Calculated properties

PBE0-D3(BJ)/SMD//B3LYP-D4 predicts that the aqueous cleavage of the Zn-O bond of Zn(OH)(H2O)2-OZn(OH)(H2O)2 (a cluster model of an oxide of In, Ga, Zn or Sn, such as IGZO or ITO) by Cl⁻ (3 further explicit waters, etchant at 1 mol/L, a path on which the metal first binds the new group) (remark: this method missed its lab check; the metal has fewer neighbors than in many solids, so may react far more easily than its film; the metal may hold too few waters; ωB97M-V's barriers on metals are below measured ones; forms with a further bridge, which can be much lower, were left out) has a Gibbs energy barrier at 25 °C (largest rise from the reactants or any minimum reached first) of 49.5 kJ/mol and a log10 of the Eyring rate per bond in s⁻¹ (25 °C, 1 mol/L of etchant) of 4.1.
DLPNO-CCSD(T)/CBS//B3LYP-D4 plus ωB97M-V/SMD solvation predicts that Si–Si bond rupture on H₂O attack in aqueous medium (silicon represented by the cluster SiH(SiH₃)₂–SiH₃) (1 further explicit water, in pure water, direct path with no adduct) (remark: this method missed its lab check; a structure keeps a stray imaginary mode) has a Gibbs energy barrier at 25 °C (largest rise from the reactants or any minimum reached first) of 177.9 kJ/mol and a log10 of the Eyring rate per bond in s⁻¹ (25 °C, in pure water) of -18.4.
ωB97M-V/C-PCM//B3LYP-D4 gives the aqueous Si(OH)₃-F + H2O reaction (Si-F cleavage) (microsolvated by 2 additional waters, in pure water, associative channel, not the lowest located) (remark: this method missed its lab check) a Gibbs energy barrier at 25 °C (largest rise from the reactants or any minimum reached first) of 88.9 kJ/mol.
LC-ωPBE-D3(BJ)/SMD//B3LYP-D4 predicts that acid hydrolysis of the Ge–Si bond in the SiGe cluster model Ge(OH)₃-SiH₃ by aqueous H₃O⁺ (dissociative reaction path, 1 M etchant, 3 added explicit waters) (remark: this method missed its lab check; probably too high, as the hydronium must stay beside the bond; ωB97M-V's barriers for Ge and SiGe are far above those from measured etch rates) has a Gibbs energy barrier at 25 °C (largest rise from the reactants or any minimum reached first) of 237.6 kJ/mol and a log10 of the Eyring rate per bond in s⁻¹ (25 °C, 1 mol/L of etchant) of -28.8.
ωB97M-V/C-PCM//B3LYP-D4 gives the aqueous oxidation of the Si-H bond of SiH2(CH3)-H (a cluster model of hydrogen-rich SiC or SiCO) by H2O2 (+3 explicit H2O, 1 M etchant, 1-step oxidation) (remark: this method missed its lab check) a Gibbs energy barrier at 25 °C (largest rise from the reactants or any minimum reached first) of 146.5 kJ/mol and a log10 of the Eyring rate per bond in s⁻¹ (25 °C, 1 mol/L of etchant) of -12.9.
DLPNO-CCSD(T)/CBS//B3LYP-D4 plus ωB97M-V/SMD solvation gives the aqueous oxidation of the Si-Si bond of SiH(OH)-SiH2 in the ring SiH(OH)(SiH2)3 (a cluster model of amorphous silicon) by H2O2 (microsolvated by 3 additional H2O, c(etchant) = 1 mol/L, oxidation in multiple steps) (remark: this method missed its lab check) a Gibbs energy barrier at 25 °C (largest rise from the reactants or any minimum reached first) of 84.2 kJ/mol and a log10 of the Eyring rate per bond in s⁻¹ (25 °C, 1 mol/L of etchant) of -2.0.
r2SCAN-D4/SMD//B3LYP-D4 predicts that OH⁻ attack on a Si(OH)₃-OSi(OSiH₃)₃ cluster representing SiO₂ with Si–O bond rupture in aqueous medium (microsolvated by 3 extra waters, 1 mol/L etchant, associative route) (remark: this method missed its lab check) has a Gibbs energy barrier at 25 °C (largest rise from the reactants or any minimum reached first) of 51.9 kJ/mol and a log10 of the Eyring rate per bond in s⁻¹ (25 °C, 1 mol/L of etchant) of 3.7.
LC-ωPBE-D3(BJ)/SMD//B3LYP-D4 predicts that the aqueous cleavage of the Ge-O bond of Ge(OH)3-OGe(OH)3 (a cluster model of GeO2) by OH⁻ (1 further explicit water, etchant at 1 mol/L, associative path) (remark: this method missed its lab check; with so few waters the barrier may be far off) has a Gibbs energy barrier at 25 °C (largest rise from the reactants or any minimum reached first) of 36.0 kJ/mol and a log10 of the Eyring rate per bond in s⁻¹ (25 °C, 1 mol/L of etchant) of 6.5.
LC-ωPBE-D3(BJ)/SMD//B3LYP-D4 gives the aqueous cleavage of the Si-N bond of Si(OSiH3)(NH2)2-NHSiH3 (a cluster model of silicon oxynitride) by HO2⁻ (keeping its O-O bond) (microsolvated by 3 extra waters, 1 mol/L etchant, associative route) (remark: this method missed its lab check; ωB97M-V's Si-N barriers are far below those from measured etch rates) a Gibbs energy barrier at 25 °C (largest rise from the reactants or any minimum reached first) of 50.8 kJ/mol and a log10 of the Eyring rate per bond in s⁻¹ (25 °C, 1 mol/L of etchant) of 3.9.
LC-ωPBE-D3(BJ)/SMD//B3LYP-D4 predicts that the Si–H bond-breaking reaction in the aqueous acid hydrolysis of SiH₃-H by H₃O⁺ (1 M etchant, +3 explicit H2O, direct reaction, no adduct formed) (remark: this method missed its lab check; probably too high, as the hydronium must stay beside the bond) has a Gibbs energy barrier at 25 °C (largest rise from the reactants or any minimum reached first) of 131.9 kJ/mol and a log10 of the Eyring rate per bond in s⁻¹ (25 °C, 1 mol/L of etchant) of -10.3.
ωB97M-V/C-PCM//B3LYP-D4 predicts that the aqueous cleavage of the Si-Si bond of SiH(OSiH3)2-SiH3 (a cluster model of silicon's native oxide) by HF with H3O⁺ (microsolvated by 3 additional waters, 1 M etchant with its components preassociated, direct no-adduct channel other than the lowest identified) (remark: this method missed its lab check) has a Gibbs energy barrier at 25 °C (largest rise from the reactants or any minimum reached first) of 155.6 kJ/mol.
ωB97M-V/SMD//B3LYP-D4 predicts that the oxidation of the Si–H bond in the silicon cluster model SiH(SiH₃)₂–H by HO₂⁻ in aqueous solution (microsolvated by 2 additional H2O, c(etchant) = 1 mol/L, oxidation in multiple steps) (remark: this method missed its lab check; probably too high, as this functional overestimates saddles with a long O-O bond) has a Gibbs energy barrier at 25 °C (largest rise from the reactants or any minimum reached first) of 87.5 kJ/mol, a log10 of the Eyring rate per bond in s⁻¹ (25 °C, 1 mol/L of etchant) of -2.5 and a log10 of the second-order Eyring rate constant per bond in L mol⁻¹ s⁻¹ (25 °C, dilute limit) of -2.5.
PBE0-D3(BJ)/SMD//B3LYP-D4 gives hydrolysis of the Si–N bond in the SiCN cluster model SiF₃-NHCH₃ by H2O in aqueous solution (associative pathway in pure water, 3 extra explicit H2O) (remark: this method missed its lab check; ωB97M-V's Si-N barriers are far below those from measured etch rates) a Gibbs energy barrier at 25 °C (largest rise from the reactants or any minimum reached first) of 49.9 kJ/mol and a log10 of the Eyring rate per bond in s⁻¹ (25 °C, in pure water) of 4.1.
PBE0-D3(BJ)/SMD//B3LYP-D4 predicts that the aqueous cleavage of the Ge-O bond of GeH(GeH3)2-OH (a cluster model of germanium) by acid hydrolysis with H3O⁺ (microsolvated by 3 extra waters, 1 mol/L etchant, associative route) (remark: this method missed its lab check; rough, as its top isn't a saddle) has a Gibbs energy barrier at 25 °C (largest rise from the reactants or any minimum reached first) of 26.2 kJ/mol and a log10 of the Eyring rate per bond in s⁻¹ (25 °C, 1 mol/L of etchant) of 8.2.
r2SCAN-D4/SMD//B3LYP-D4 gives Si-O hydrolysis in Si(NH₂)₂(OH)-OSiH₃ (SiON cluster model, aqueous, NH₃-assisted) (microsolvated by 3 extra waters, 1 mol/L etchant, associative route) (remark: this method missed its lab check; probably overstates the barrier, as another protonated group would leave first) a Gibbs energy barrier at 25 °C (largest rise from the reactants or any minimum reached first) of 71.3 kJ/mol and a log10 of the Eyring rate per bond in s⁻¹ (25 °C, 1 mol/L of etchant) of 0.3.
ωB97M-V/C-PCM//B3LYP-D4 predicts that HF-mediated Ga–N bond scission in the GaN model cluster Ga(OH)F(H₂O)-NHGa(OH)₂(H₂O) in water (extra explicit waters: 3, etchant: 1 M, path: new group binds to the metal first) (remark: this method missed its lab check; the metal has fewer neighbors than in many solids, so may react far more easily than its film; the metal may hold too few waters; ωB97M-V's barriers on metals are below measured ones; forms with a further bridge, which can be much lower, were left out) has a Gibbs energy barrier at 25 °C (largest rise from the reactants or any minimum reached first) of 64.0 kJ/mol and a log10 of the Eyring rate per bond in s⁻¹ (25 °C, 1 mol/L of etchant) of 1.6.